Computed values

According to r²SCAN, In6WO12 (space group R-3) has a percent change of axes for 1 percent of volume (a) of 0.36 and a percent change of axes for 1 percent of volume (c) of 0.28.
According to r2SCAN with spin–orbit coupling, Na$_6$WP$_4$ (space group P6$_3$mc, No. 186) (remark: The undoped crystal's own electrons and holes change the coefficient by 10 μV/K or more up to 10¹⁸ per cm³ at 900 K, and the second set's often at heavier doping and lower temperature too. Those values hang on the gap, and on giving electrons and holes the same relaxation time. r2SCAN usually makes a gap too narrow. HSE06 gives these bands a gap of 1.80 eV) has a undoped Seebeck coefficient (a, 900 K) of -114 μV/K and a undoped Seebeck coefficient (c, 900 K) of -53 μV/K.